Zn4SnSiO8 [#82], neutral Cu_i defect, 28-atom cell, from the pure elements / PBEsol+D3(BJ) (remark: doubtful: it includes the strain energy of another functional's geometry) / formation enthalpy 2.3 eV
alpha-BeSO4, neutral F_i defect, 30-atom cell, from the pure elements / PBEsol+D3 (remark: doubtful: it includes the strain energy of another functional's geometry) / formation enthalpy 0.5 eV
Cs5RbCl6 [#164], neutral H_i defect, 36-atom cell, from the pure elements / PBE+D3 (remark: doubtful: it includes the strain energy of another functional's geometry) / formation enthalpy 2.1 eV
Ga2Al3As3Sb2 [#1], neutral Al_Sb defect (next to 3 Al and 1 Ga), 30-atom cell, from the pure elements / GGA-PBEsol / formation enthalpy 1.9 eV
WMoS2Se2 [P3m1], neutral W vacancy, 24-atom cell, from the pure elements / PET-OMat-S+D3(BJ) (machine-learned potential) / formation enthalpy 5.0 eV
BiSbTe3 [#160], neutral Vac_Sb defect, 35-atom cell, from the pure elements / PBE+D3(BJ) (remark: doubtful) / formation enthalpy 1.7 eV
Sn2GeSi3N8 [Pm], neutral Si-on-Sn antisite (site 2 of 2), 28-atom cell, from the pure elements / AM05 (remark: doubtful: it includes the strain energy of another functional's geometry) / formation enthalpy -4.0 eV
Li16TaNbP8O [#146], neutral Vac_Li defect (site 3 of 8), 27-atom cell, from the pure elements / PET-OMat-S+D3(BJ) (machine-learned potential) / formation enthalpy 2.2 eV
t-ZrO2, neutral Vac_Zr defect, 24-atom cell, Zr-rich / GGA-PBEsol / formation enthalpy 16.6 eV
CaCd3 [#221], neutral Ca_i defect, 32-atom cell, Cd-rich / r²SCAN (remark: doubtful) / formation enthalpy -0.7 eV
TiTa2NbAl12 [#47], neutral Ta_Al defect (site 6 of 6), 32-atom cell, from the pure elements / GGA-PBE / formation enthalpy 1.5 eV
Sc2InAlO6 [R3], neutral Al-on-In antisite, 40-atom cell, from the pure elements / GGA-PBE / formation enthalpy -3.2 eV
CuGaSSe [#24], neutral Vac_Se defect, 32-atom cell, from the pure elements / AM05 (remark: doubtful: it includes the strain energy of another functional's geometry) / formation enthalpy 2.7 eV
MgCdZn2O4 [Pm], neutral Cd-on-Mg antisite, 32-atom cell, from the pure elements / MACE-MPA-0 (machine-learned potential) / formation enthalpy 3.2 eV
CaIn [#139], neutral In_Ca defect (12-fold site), 32-atom cell, In-rich / vdW-DF-cx (remark: doubtful: it includes the strain energy of another functional's geometry) / formation enthalpy 0.0 eV
Zn2Al5 [#12], neutral Zn_Al defect (next to 10 Al and 2 Zn), 35-atom cell, Zn-rich / GGA-PBEsol (remark: doubtful: it includes the strain energy of another functional's geometry) / formation enthalpy 0.1 eV
In4Te5S [#8], neutral H_i defect, 30-atom cell, from the pure elements / r2SCAN+D4 (remark: doubtful: it includes the strain energy of another functional's geometry) / formation enthalpy 0.5 eV
tetragonal BaTiO3 [P4mm], neutral H interstitial, 40-atom cell, from the pure elements / GGA-PBEsol / formation enthalpy 3.3 eV
InGa2AlP4 [#38], neutral Al_In defect, 32-atom cell, from the pure elements / r²SCAN / formation enthalpy -1.0 eV
YZrCl2, neutral Vac_Cl defect (next to 3 Y) in a sheet, 36-atom cell, from the pure elements / GGA-PBE / formation enthalpy 3.2 eV
SiGe [P63mc], neutral Li interstitial, 32-atom cell, Si-rich / WC (remark: doubtful: it includes the strain energy of another functional's geometry) / formation enthalpy 0.1 eV
Hf4ZrN5 [#166], neutral Vac_N defect (site 3 of 3), 30-atom cell, from the pure elements / PET-OMAD-S (machine-learned potential) / formation enthalpy 3.3 eV
Sc3AlIn2N6 [#157], neutral N_i defect, 36-atom cell, from the pure elements / r2SCAN+D3(BJ) (remark: doubtful: it includes the strain energy of another functional's geometry) / formation enthalpy 3.2 eV
InGaAl2Se6 [#1], neutral Ga_i defect, 30-atom cell, from the pure elements / r²SCAN (remark: doubtful: it includes the strain energy of another functional's geometry) / formation enthalpy 1.6 eV